{"formula": "F48Sb7Te16W", "sg": "P1, no. 1", "xc": "r2SCAN+rVV10", "D_calc [g/cc]": 4.96, "ΔE vs. competing phases [meV per atom]": 53, "atomization energy per atom [eV atom⁻¹]": 3.57, "N(EF) [per eV per atom]": 0.09}
{"formula": "GdMg2Sn", "sg": "I4/mmm, no. 139", "xc": "r2SCAN meta-GGA", "D_calc [g/cc]": 5.26, "ΔE vs. competing phases [meV per atom]": 197, "atomization energy per atom [eV atom⁻¹]": 2.96, "N(EF) [per eV per atom]": 0.51}
{"formula": "FeSi2", "sg": "Cmce", "case": "no spin", "xc": "r2SCAN meta-GGA", "D_calc [g/cc]": 5.08, "atomization energy per atom [eV atom⁻¹]": 4.95, "measured": "FeSi2 (Cmce): density 4.74 g/cm³"}
{"formula": "C4Hf3Ta", "sg": "R-3m, no. 166", "xc": "r2SCAN meta-GGA", "D_calc [g/cc]": 13.11, "ΔE vs. competing phases [meV per atom]": 10, "atomization energy per atom [eV atom⁻¹]": 8.20, "N(EF) [per eV per atom]": 0.20}
{"formula": "barium selenite (BaSeO3)", "sg": "P2_1/m, no. 11", "xc": "optB86b-vdW", "D_calc [g/cc]": 5.08, "ΔE vs. competing phases [meV per atom]": -170}
{"formula": "Sc5Hf5Si6", "sg": "Amm2", "xc": "r2SCAN meta-GGA", "D_calc [g/cc]": 7.17, "ΔE vs. competing phases [meV per atom]": 31, "atomization energy per atom [eV atom⁻¹]": 5.78, "N(EF) [per eV per atom]": 0.36}
{"formula": "ScZr2Sb", "sg": "I-4", "xc": "r2SCAN meta-GGA", "D_calc [g/cc]": 6.22, "ΔE vs. competing phases [meV per atom]": 22, "atomization energy per atom [eV atom⁻¹]": 5.08, "N(EF) [per eV per atom]": 0.85}
{"formula": "Ag2HgSiTe4", "sg": "I-42m, no. 121", "xc": "r2SCAN+rVV10", "D_calc [g/cc]": 6.40, "ΔE vs. competing phases [meV per atom]": 15, "atomization energy per atom [eV atom⁻¹]": 2.84}
{"formula": "AsCu2O7V", "sg": "Cc, no. 9", "xc": "r2SCAN+U+rVV10", "D_calc [g/cc]": 4.34, "ΔE vs. competing phases [meV per atom]": 20}
{"formula": "Ga5NbRu6", "sg": "Cmmm, no. 65", "xc": "r2SCAN meta-GGA", "D_calc [g/cc]": 10.48, "ΔE vs. competing phases [meV per atom]": -21, "atomization energy per atom [eV atom⁻¹]": 5.30, "N(EF) [per eV per atom]": 0.66}
{"formula": "Zn16VW7O32", "sg": "C2", "xc": "r2SCANh", "D_calc [g/cc]": 6.58, "ΔE vs. competing phases [meV per atom]": 153}
{"formula": "AsO56Ti8V15", "sg": "R3, no. 146", "xc": "r2SCAN meta-GGA", "D_calc [g/cc]": 2.86, "ΔE vs. competing phases [meV per atom]": 1, "atomization energy per atom [eV atom⁻¹]": 6.06}
{"formula": "GaIr2Ta", "sg": "P4/mmm, no. 123", "xc": "r2SCAN meta-GGA", "D_calc [g/cc]": 17.83, "ΔE vs. competing phases [meV per atom]": 17, "atomization energy per atom [eV atom⁻¹]": 6.90, "N(EF) [per eV per atom]": 0.36}
{"formula": "Al2BeN4Si", "sg": "Pc, no. 7", "xc": "r2SCAN+rVV10", "D_calc [g/cc]": 3.28, "ΔE vs. competing phases [meV per atom]": 20, "atomization energy per atom [eV atom⁻¹]": 5.97}
{"formula": "lithium aluminum selenide (LiAlSe2)", "sg": "Pna2_1, no. 33", "xc": "r2SCAN+rVV10", "D_calc [g/cc]": 3.47, "ΔE vs. competing phases [meV per atom]": -91, "atomization energy per atom [eV atom⁻¹]": 3.94}
{"formula": "LiTa2N3", "sg": "P63/mcm", "xc": "r2SCAN meta-GGA", "D_calc [g/cc]": 11.29, "ΔE vs. competing phases [meV per atom]": -2, "atomization energy per atom [eV atom⁻¹]": 6.66, "N(EF) [per eV per atom]": 0.17}